Simulation summary

According to HSE06, the (110) surface of monoclinic BaPt2Sb2 [C2/m] (19.1 Å slab) has a WF of 3.85 eV.
According to PBEsol+DMFT, a (001)-oriented film of RuFeIr3 (roughly 10 angstroms thick, using the ordered phase's crystallographic axes, outermost iridium atoms replaced by platinum) has a max. long-lived d moment (PM state) of 1.194 Bohr magnetons, a maximum instantaneous local moment of a d shell of 2.165 Bohr magnetons and a quasiparticle mass enhancement of 1.632.
At the GGA-PBEsol level, orthorhombic Ti3Ru2NiGa2Al [Amm2] shows an electronic density of states near the Fermi level (within about 0.4 eV) of 0.653 states/eV per atom.
At the r²SCAN+SOC level, the (110) surface of tetragonal Y2ZnIn [P4/mmm] (10.1 Å slab) shows an electronic density of states near the Fermi level (within about 0.2 eV) of 0.875 states/eV per atom.
At the r²SCAN+SOC level, a neutral Ti vacancy (site 4 of 4) in Ti9ZnIn2 [P4/mmm] (24-atom cell) shows an electronic density of states near the Fermi level (within about 0.4 eV) of 1.248 states/eV per atom.
At the HSE06 level, tetragonal Mg4PdAl [I422] shows an electronic density of states near the Fermi level (within about 0.2 eV) of 0.269 states/eV per atom.
According to LDA, trigonal ScTlGeBr6 [P312] (remark: doubtful: it includes the strain energy of another functional's geometry) has a heat of formation of -1.37 eV/atom.
At the rVV10 level, a neutral Fe vacancy (10-fold site) in hexagonal Fe3GeTe2 [P63/mmc] (36-atom simulation cell) shows an electronic density of states near the Fermi level (within about 0.4 eV) of 0.825 states/eV per atom, a spin polarization near the Fermi level of -18.04 %, a net magnetic moment of the simulation cell (spin only) of 33.69 Bohr magnetons and a maximum local spin moment of 2.594 Bohr magnetons.